Simulation summary

We ran r²SCAN on Li2BiInS4 (P2/c, monoclinic) and found that its hole Fröhlich coupling constant α is 1.73, its hole Fröhlich polaron binding energy E_pol is 61.5 meV, its hole large-polaron effective mass is 1.094 m_e, its high-frequency relative permittivity used in polaron modelling is 9.19, its static relative permittivity ε_s entering the polaron model is 72.5 and its ⟨ħω_LO⟩ is 35 meV.
We ran r2SCAN+rVV10 on ordered KScSe1.5S0.5 (Pm, monoclinic) and found that its hole Fröhlich coupling constant α is 1.54, its hole Fröhlich polaron binding energy E_pol is 54.1 meV, its ⟨ħω_LO⟩ is 35 meV and its static relative permittivity ε_s entering the polaron model is 13.2.
We ran r²SCAN on KGeClF2 (P21/m) and found that its hole Fröhlich coupling constant α is 7.39, its ⟨ħω_LO⟩ is 31 meV, its high-frequency relative permittivity used in polaron modelling is 2.65 and its static relative permittivity ε_s entering the polaron model is 6.5.